{"formula": "hexagonal close-packed Re", "xc": "r2SCAN", "DOS within ~0.2 eV of EF [states/eV per atom]": 0.735}
{"formula": "lithium-intercalated graphite (LiC₆)", "case": "(101̄0) facet, 11.2 Å thin film", "xc": "r2SCAN", "DOS within ~0.2 eV of EF [states/eV per atom]": 0.264}
{"formula": "Sc₂CaCO₂", "sg": "I4/mmm", "xc": "PBE", "conduction-band effective mass [m₀]": 0.28}
{"formula": "TiCs₂BrICl₄(1 0 0) surface", "sg": "I4mm", "case": "14.8 Å thin film", "xc": "r2SCAN", "remark": "doubtful: it includes the strain energy of another functional's geometry", "E_surf [J/m^2]": 0.09}
{"formula": "ordered PtSi₀.₅Ge₀.₅(0 1 0) surface", "sg": "Pmc2₁", "case": "12.2 Å thin film", "xc": "PBE", "WF [eV]": 4.63}
{"formula": "Y2AlSi2", "sg": "Immm", "case": "Ga substituting for Si, 6.25% Ga", "xc": "r2SCAN", "lattice parameter a [Å]": 4.088, "lattice parameter b [Å]": 5.708, "lattice constant c [Å]": 8.767, "doped-site bond distance d_avg, averaged over the 3 nearest neighbours [Å]": 2.559, "volumetric strain based on volume per atom [%]": 0.419}
{"formula": "TaHfSe₄", "sg": "P2/m", "case": "2D sheet, number of layers: 1", "xc": "PBE+D3(BJ)", "average nearest-neighbor distance [Å]": 2.620, "thickness between the outermost atoms [Å]": 3.280, "lattice parameter a [Å]": 3.580, "lattice parameter b [Å]": 6.220}
{"formula": "HgCdSSe", "sg": "R3m", "case": "neutral antisite sulfur on the selenium sublattice (S_Se), 28-atom supercell", "xc": "revPBE+D3(BJ)", "theoretical occupied-unoccupied gap [eV]": 0.000}